Computed values

Within r2SCAN, a (001)-oriented surface of ZrTiPd (space group P4/nmm) (10.5 Å film) is found to have a surface formation energy of 2.42 J m-2.
Within SevenNet-0 (machine-learned potential), the (001) surface of ZnWO4 (space group P21/c) (10.3 Å film) is found to have a surface formation energy of 0.78 J m-2.
A (100)-oriented surface of CsNaSb (space group I4/mmm) (5.5 Å film) was studied in PET-MAD-S 1.6 (machine-learned potential), where its surface formation energy equals 0.28 J m-2.
Within PBEsol+SOC, a (100)-oriented surface of FeRh2Sn (space group I4/mmm) (4.1 Å film) (remark: doubtful: it includes the strain energy of another functional's geometry) is found to have a surface formation energy of 1.89 J m-2.
A (110)-oriented surface of MgHfNiZn (space group F-43m) (4.4 Å film) was studied in PBEsol, where its surface formation energy equals 1.48 J m-2.
The (110) surface of Ge3C2 (space group Imm2) (4.9 Å film) was studied in r²SCAN+SOC (remark: doubtful: it includes the strain energy of another functional's geometry), where its surface formation energy equals 1.70 J m-2.
Within HSE06, a (010)-oriented surface of La2PdNiCu (space group P21/m) (14.5 Å film) (remark: doubtful: it includes the strain energy of another functional's geometry) is found to have a surface formation energy of 1.06 J m-2.
Within PBEsol, a (100)-oriented surface of UCoP2 (space group P4/nmm) (7.3 Å film) is found to have a surface formation energy of 1.77 J m-2.
A (001)-oriented surface of HfPd2Au6 (space group C2/m) (12.3 Å film) was studied in r²SCAN+SOC (remark: doubtful: it includes the strain energy of another functional's geometry), where its surface formation energy equals 1.18 J m-2.
Within HSE06, a (11-20)-oriented surface of Be2Hf (space group P6/mmm) (3.8 Å film) (remark: doubtful: it includes the strain energy of another functional's geometry) is found to have a surface formation energy of 2.57 J m-2.
A (101)-oriented surface of Nb5S4 (space group I4/m) (9.3 Å film) was studied in AM05 (remark: doubtful: it includes the strain energy of another functional's geometry), where its surface formation energy equals 1.69 J m-2.
A (10-10)-oriented surface of W2Fe3Si (space group P63/mmc) (12.2 Å film) was studied in MACE-MPA-0 (machine-learned potential), where its surface formation energy equals 3.07 J m-2.
Within PBEsol, a (110)-oriented surface of TiVWMn (space group F-43m) (4.2 Å film) is found to have a surface formation energy of 2.76 J m-2.
The (010) surface of HgZn2S3 (space group Fdd2) (11.7 Å film) was studied in Stillinger-Weber (force field), where its surface formation energy equals 0.92 J m-2.
A (010)-oriented surface of ZrInSb2 (space group Amm2) (5.9 Å film) was studied in PBEsol, where its surface formation energy equals 1.11 J m-2.
Within BLYP, a (100)-oriented surface of Pd8Au2Te (space group C2/m) (6.9 Å film) (remark: doubtful: it includes the strain energy of another functional's geometry) is found to have a surface formation energy of 0.98 J m-2.